DFT results

compound  case  theory  remark  energy of the heaped or upright form less the flat-lying form [eV]
Ti_2 on fully CH3-terminated Si(111) (one CH3 on each top Si atom)  unreacted with the surface  r²SCAN+rVV10  this method missed its lab check; may include a change of the surface itself; an atom lies within the surface; rests on an intact structure that is metastable against reacting with the surface; the flat form isn't level  1.29
cluster of 6 Mo atoms on α-cristobalite SiO2(101) with 4.9 surface F per nm²  unreacted with the surface  r²SCAN+rVV10  this method missed its lab check; rests on an intact structure that is metastable against reacting with the surface; the flat form isn't level  -3.11
Ag_6/F-TiN(111) (full F layer on the next N sites)  unreacted with the surface  r²SCAN+rVV10  this method missed its lab check; a larger cell may hold a lower, longer shape; an idealized termination  0.13
a 2-atom Ag cluster on bare TaC(100)  unreacted with the surface  r²SCAN+rVV10  this method missed its lab check  0.63